With rev-vdW-DF2//r2SCAN+rVV10, we obtain for the reaction Ru(tmm)(CO)3 → Ru(tmm)(CO)2* + CO (Ru(tmm)(CO)3 = tricarbonyl(trimethylenemethane)ruthenium) at a full inhibitor layer of pivalic acid (bound by tBuCOOH + OH* → C5H9O2* + H2O; 2.8 per nm²), less one molecule per cell, on OH-terminated amorphous SiO2 (4.1 OH nm⁻²) (cell footprint 1.45 nm²) (remark: not checked against measurements; one patch of a glass that a learned potential made; the slab has a lower form) a transition-state energy referenced to the reactants at infinite separation of 1.31 eV, a reaction barrier from the adsorbed state of 1.95 eV, an ETS(inhibited) − ETS(uninhibited), each at its best site of 0.22 eV, an adsorbed-product state energy with respect to the isolated reactants of 0.91 eV and an E(separated products) − E(separated reactants) of 1.21 eV. With CCSD(T)//ωB97X-D3(BJ), we obtain for dissociative ionization of gas-phase AlH(OH2) by electron impact to give Al(OH2)⁺ + H + 2e⁻ (remark: not checked against measurements; a structure keeps a stray imaginary mode) a thermodynamic threshold (T = 0 K) of 8.20 eV. With r2SCAN+rVV10//rev-vdW-DF2, we obtain for the surface reaction RuO4_ads → RuO3_ads + O_ads on Ru(10-15) with 8.9 × 10¹⁴ cm⁻² of preadsorbed O (1.35 nm² of surface per periodic cell) (remark: the same calculation in rev-vdW-DF2 missed its lab check on clean surfaces' barriers; the layer rearranges into a higher form than its reference, and a lower one may exist; the barrier may be too high, as the path starts above the reactants' lowest state; the search may have missed a lower arrangement of the layer; the saddle is mainly another motion than the bond's breaking) a forward activation barrier from the adsorbed reactant of 0.74 eV. Calculations on cuprite (Cu2O) with RPBE//rev-vdW-DF2 (remark: not checked against measurements) yield a free energy of formation at 200 °C from solid copper and O2 gas at 1 bar, with harmonic phonons of -0.207 eV per atom, a free energy of formation at 300 °C from solid copper and O2 gas at 1 bar, with harmonic phonons of -0.183 eV per atom and a free energy of formation at 400 °C from solid copper and O2 gas at 1 bar, with harmonic phonons of -0.159 eV per atom. Calculations on Sc2Au2Sn (space group P4/mbm, tetragonal) (cell and coordinates from the r²SCAN meta-GGA) with LAK + Boltzmann transport with a constant mean free path (remark: not checked against measurements) yield a transverse orbital magnetoresistance Δρ/ρ at Bλ = 100 T nm (averaged over three axes) of 1.2 %, a transverse orbital magnetoresistance Δρ/ρ at Bλ = 1000 T nm (averaged over three axes) of 41 %, a longitudinal orbital magnetoresistance Δρ/ρ at Bℓ = 100 T nm, averaged over three axes of 0.67 % and a longitudinal orbital magnetoresistance Δρ/ρ at Bℓ = 1000 T nm, averaged over three axes of 13 %. Calculations on a regular Al-O bond near the interface of amorphous Al2O3 on amorphous InGaZn4O7 (2.9 Å into the amorphous Al2O3 from interface 1, total charge 0, reaction: Al-O + H2 → Al-H + H-O) with hybrid DFT (HSE06) (remark: one path at one site in one model; the reactants have a lower arrangement; not checked against measurements) yield an initial-state energy on the reaction path, measured from the bare neutral site and isolated H2 of 1.26 eV. Calculations on gaseous CrI3 (name: chromium triiodide) with ωB97X-D3(BJ) yield a Hirshfeld partial charge on chromium of 0.34 e, a Hirshfeld charge q(I) per atom of -0.11 e, a Hirshfeld Nα − Nβ for the Cr atom of 3.24 and a spin population (Hirshfeld) of each iodine atom of -0.08. With r2SCAN+rVV10//rev-vdW-DF2, we obtain for BF3 adsorbed on Rh(211) (remark: the same calculation in rev-vdW-DF2 missed its lab check; the slab's lower magnetic state isn't used) an adsorption energy (negative values indicate binding) of -0.40 eV and an E_f [HF(g)/BH3(g)/H2(g) reference] of -4.69 eV. Calculations on an O atom (bonded to 1 In and 2 Ga; 3.26 Å from the defect) at an O vacancy (charge 0; the missing O was bonded to 2 Ga and 1 Zn; nearest metals Ga at 2.3 Å, Zn at 2.7 Å, Ga at 3.1 Å, Ga at 3.2 Å and Zn at 3.5 Å) in a-InGaZnO4 with DFT (r2SCAN) (remark: such values missed their lab check; a learned potential made the glass; includes a lasting rearrangement of the glass) yield a nuclear quadrupole coupling constant C_Q of ¹⁷O of 4.01 MHz and an asymmetry ηQ of the quadrupole coupling tensor of 0.72. Calculations on a Zn atom (bonded to 4 O; 3.67 Å from the defect) at an O vacancy (charge 0; the missing O was bonded to 1 In and 3 Zn; nearest metals In at 1.6 Å, Zn at 1.8 Å, Zn at 2.3 Å, Zn at 2.4 Å and Ga at 3.6 Å) in amorphous In-Ga-Zn oxide (In:Ga:Zn = 1:1:2) with LAK on r2SCAN geometries (remark: such values missed their lab check; a learned potential made the glass) yield a C_Q (e²qQ/h) of ⁶⁷Zn of -19.2 MHz. Calculations on Si dangling bond back-bonded to two Si and one O near the HfO2/Si(001) interface (0.6 Å into the Si from interface 2, the lower (001) face of Si against HfO2, total charge 0, reaction: Si-H + H′2 → Si-H′ + HH′) with r2SCAN + transition-state theory with a kT/h prefactor (remark: one path at one site in one model; the reactants have a lower arrangement; the same calculation in HSE06 missed its lab check) yield an order of magnitude, log10(k/s⁻¹), of the forward rate with zero-point vibrational energy correction at 125 °C of -7.5 and an order of magnitude, log10(k/s⁻¹), of the forward rate with zero-point vibrational energy correction at 400 °C of 1.1. With rev-vdW-DF2, we obtain for the band of the rock of CH3 bonded to Si (the 3rd highest in wavenumber of 3 such; one mode per cell) at the reacting site after the step O-H* + SiMe3Cl → O-SiMe3* + HCl on hydroxyl-covered (0001) face of alpha-Al2O3 with 15.3 bridged OH groups/nm² (cell covering 1.4 square nanometres) (remark: such values missed their lab check in r2SCAN+rVV10; the product may have lower forms) a harmonic vibrational frequency of 658 cm⁻¹. With ωB97M(2) with measured sublimation enthalpies and rev-vdW-DF2's formation energy of the solid, we obtain for the reaction 3 Rh(acac)(CO)2(g) + 2 Si2H6(g) → Rh3Si4(s) + 3 CH3CCH(g) + 3 CH2CO(g) + 6 CO(g) + 9/2 H2(g) + 3 H2O(g) (acac: acetylacetonate) (remark: the same calculation in ωB97M-V missed its lab check) an enthalpy of reaction at 298 K of 4.65 eV. With PBE0-D3(BJ)/SMD//B3LYP-D4 with 12 explicit outer waters, we obtain for 1:1 complex formation in water (Hf(OH)4(H2O)2 + C3H4O4 ⇄ Hf(C3H2O4)(OH)2(H2O)4) (ligand, in any protonation state: malonate) (remark: not checked against measurements, and ωB97M-V/SMD's mean absolute error on binding constants is 1.8 log units) a log K value for the reaction at 25 °C of 5.7. Calculations on EtCOOH adsorbed on bare Ge(100), with buckled dimers (p(2×2)) (coverage 0.78 per nm², intact) with RPBE-D3//r2SCAN+rVV10 (remark: the same calculation in r2SCAN+rVV10 missed its lab check) yield an E_ads (negative for stable adsorption) of -0.63 eV. With RPBE ΔSCF on r2SCAN+rVV10 geometries, we obtain for a surface Mo atom (bonded to 2 O and 10 Mo, and to C of the adsorbate; 1.0 Å below the adsorbate-free surface's top heavy atom) beside reacted GaEt3 (split into C4H10Ga (on O) and C2H5 (on Mo)) on Mo(110)-(2×1)-O (θ = 1/2, 3-fold hollow sites) (coverage 0.89 × 10¹⁴ cm⁻²) (remark: its lab check passed, but had no case like this; other products may be lower) a Mo 3d5/2 binding energy (referenced to the Fermi level, calibrated to one measured line) of 228.32 eV and a Mo 3d5/2 CLS relative to the substrate component of 0.42 eV. With r2SCAN + T-matrix and Boltzmann transport, we obtain for the Zn_Ge defect in zincblende GeSi (ordered host, defect in charge state -2, excluding free-carrier scattering) (remark: this method missed its lab check on dopants that give free carriers; the real, disordered material conducts heat much less well) a κL at 300 K with 1 × 10¹⁷ defects/cm³ of 128 W/mK, a lattice thermal conductivity (LTC) with 1 × 10^18 defects/cm^3 at T = 300 K of 127 W/mK, a κph (T = 300 K, n_def = 1 × 10¹⁹ cm⁻³) of 121 W/mK, a κL at 300 K with 1 × 10²⁰ defects/cm³ of 89.2 W/mK and a κL at 300 K with 1 × 10²¹ defects/cm³ of 40.0 W/mK. With DFT (r2SCAN), we obtain for an O atom (bonded to 1 In and 3 Zn; 2.91 Å from the defect) at an O vacancy holding one H (charge -1; as H on metal; the missing O was bonded to 4 Zn; nearest metals Zn at 1.5 Å, Zn at 1.7 Å, In at 2.1 Å, Zn at 2.7 Å and Zn at 3.3 Å) in amorphous In-Ga-Zn-O (In:Ga:Zn = 1:1:4) (remark: not checked against measurements; a learned potential made the glass; it may ionize in a larger cell; metals trap two of the electrons, and in HSE06 such forms are almost never as stable as charge +1; without the cell's charged background, about 0.2 eV higher per unit of positive charge; with the core hole its sign may differ) an initial-state O 1s core-level binding energy shift relative to the O average in the defect-free film of -0.03 eV and an initial-state ΔBE(O 1s) vs. the same atom without the defect of 0.09 eV. Calculations on a hydroxyl's O at interstitial H (charge -1; with two electrons trapped on metals) in amorphous In-Ga-Zn-O (In:Ga:Zn = 2:1:1) with DFT (r2SCAN) (remark: such values missed their lab check; a learned potential made the glass; most sites may ionize in a larger cell; some sites aren't minima in HSE06; most sites include a lasting rearrangement of the glass; most sites are probably less stable than at charge +1) yield a mean magnitude of the ¹⁷O quadrupolar coupling constant C_Q over the 4 sites coordinated by 1 In and 1 Ga of 5.46 MHz, a size of the quadrupole coupling C_Q of ¹⁷O (mean over the 3 sites where it's bonded to 1 In, 1 Ga and 1 Zn) of 5.72 MHz and a mean magnitude of the ¹⁷O quadrupolar coupling constant C_Q over the 3 sites coordinated by 1 In and 2 Zn of 4.05 MHz. Calculations on Cu on Si's site in 4H-SiC (space group P63mc) (on the hexagonal site of Si, net spin 2 μB at charge +1 and 3 μB at charge 0) with DD-r2SCAN (remark: the spin is unsure) yield an ε(+1/0) − Ev of 0.18 eV and a donor ionization energy (+1/0) of 3.32 eV. Calculations on Sr-doped m-Hf0.5Zr0.5O2 (P21/c), 6.25 cat% Sr, with 3.12% compensating O vacancies (polar-phase (001) in-plane lattice, ε∥ = -2%, this phase in its lowest-energy epitaxial orientation, single quasirandom Hf15Zr15Sr2O62 supercell) with r2SCAN+rVV10 yield a density of 7.960 g/cc and an effective infrared-active mode frequency of 349 cm⁻¹. Calculations on gaseous AsHMe (name: hydrido(methyl)arsenic) with binary-encounter-Bethe (BEB) theory on Hartree-Fock orbitals with an ωB97M-V threshold (remark: not checked against measurements) yield a total electron-impact ionization cross section at the peak of 7.59 Å² and an electron energy at the ionization cross section maximum of 61 eV. With harmonic transition-state theory on optB88-vdW//rev-vdW-DF2, we obtain for the bond-breaking step that turns adsorbed Ti(NH3)Cl3 into adsorbed Ti(NH2)Cl3 plus hydrogen adatom on N/Ti-terminated TiN(100) (remark: the same calculation in rev-vdW-DF2 missed its lab check on barriers) a log10 of the forward rate constant in s⁻¹ at 200 °C of 7.8, a log10 of the forward rate constant in s⁻¹ at 300 °C of 8.5, a log10 of the forward rate constant in s⁻¹ at 400 °C of 9.1 and a log10 kb (s⁻¹ per site, unit coverages) at 300 °C of 1.9. Calculations on the band of the symmetric N-H stretch of weakly hydrogen-bonded NH2 bonded to Si (the higher in wavenumber of 2 such; 3 modes per cell) at the reacting site after the step N-H* + MoCl5 → N-MoCl4* + HCl on (0001) face of beta-Si3N4 carrying 6.0 NH2 sites and 6.0 NH sites per nm² (cell covering 1.5 square nanometres) with DFT-PBEsol (remark: not checked against measurements; the product may have lower forms) yield an absolute IR intensity A per cell (E-field perpendicular to the surface) of 31 km/mol.